1. Cd2Be2SSe3 (No. 156): GGA-PBEsol hole effective mass (harmonic mean over directions) 0.363 m0, arithmetic mean of the Voigt and Reuss shear moduli 22.80 GPa, Hill Young's modulus E_H 61.01 GPa, C11 88.24 GPa, C12 42.03 GPa
2. delafossite LaCuO2, (10-10) in-plane biaxial strain of +1.6%: r²SCAN (remark: doubtful) hole effective mass (harmonic mean over directions) 2.236 m0
3. SrCa2As2 (P-3m1): r²SCAN hole effective mass (harmonic mean over directions) 0.613 m0, arithmetic mean of the Voigt and Reuss shear moduli 23.24 GPa, Hill Young's modulus E_H 58.43 GPa, C11 74.17 GPa, C12 32.23 GPa
4. SnH2F2 (No. 15), under 2 GPa pressure: rev-vdW-DF2 (remark: doubtful: it relaxed to a cell whose proportions differ from the given one's by over 8%) hole effective mass (harmonic mean over directions) 0.856 m0
5. NaIn2I3 (No. 71): GAM hole effective mass (harmonic mean over directions) 0.600 m0, arithmetic mean of the Voigt and Reuss shear moduli 5.24 GPa, Hill Young's modulus E_H 13.81 GPa, Voigt-Reuss-Hill Poisson ratio ν_VRH 0.316, polycrystalline P-wave velocity 2.236 km/s
6. ScAl2GaN4 (No. 65): revTPSS hole effective mass (harmonic mean over directions) 0.585 m0
7. C4H12Br6O4Ta2 (No. 2), (001) in-plane biaxial strain of -4.5%: rVV10 hole effective mass (harmonic mean over directions) 2.068 m0, strain energy E_s 7.246 meV/atom, mean in-plane stress (negative in compression) -1.994 GPa
8. Pb2HgS2Cl2 (C2/m): r²SCAN hole effective mass (harmonic mean over directions) 2.189 m0
9. BaSr2CaSn2Ti2O12 (R3m): r²SCAN+rVV10 hole effective mass (harmonic mean over directions) 1.205 m0
10. Ga2Al8P4Sb5As (No. 5), (001) in-plane biaxial strain of -1%: r²SCAN hole effective mass (harmonic mean over directions) 0.235 m0, strain energy E_s 1.757 meV/atom, mean in-plane stress (negative in compression) -1.129 GPa
11. Sr2Ca2SbBiSe (No. 107): GGA-PBEsol hole effective mass (harmonic mean over directions) 0.304 m0
12. Zn2SSe (No. 8), [100] axis strained uniaxially by +0.5%: r²SCAN hole effective mass (harmonic mean over directions) 0.435 m0, strain energy E_s 0.186 meV/atom, uniaxial stress (tension positive) 0.445 GPa